Computed values

| Formula | Symmetry | Case | Theory | Remark | Result |
|---|---|---|---|---|---|
| Ge₂Mn₄Tm | #136 | - | DFT (r2SCAN) | 4f moments left out | largest atomic moment 3.57 μB; magnetisation 0.00 T; size of the spin polarisation at Fermi level 0.0 %; lead of parallel spins over the best other order -218.3 meV per magnetic atom |
| Au₇KRb₂ | #65 | - | DFT (r2SCAN) | - | formation energy -0.32 eV per atom |
| Ba₅GaPbPd | #69 | - | DFT (r2SCAN) | - | density 5.55 g/cm³; cohesive energy 3.03 eV/atom; states at Fermi level 0.63 per eV per atom |
| Mo₂Os₂Ta₃V | #160 | - | DFT (r2SCAN) | - | magnetic moment 0.00 μB per atom |
| ScPdAgSi2 | I-4m2 | no spin | DFT (r2SCAN) | - | density 6.30 g/cm³; cohesive energy 4.61 eV/atom; states at Fermi level 0.32 per eV per atom |
| BrClEu | #62 | - | DFT (r2SCAN) | - | formation energy -2.56 eV per atom |
| CdCr₂Te₄ | #227 | - | DFT-PBE | - | formation energy -0.26 eV per atom |
| LiLaMgIrO6 | R3 | - | DFT (r2SCAN) | the magnetic order is undecided | largest atomic moment 1.09 μB; magnetisation 0.00 T |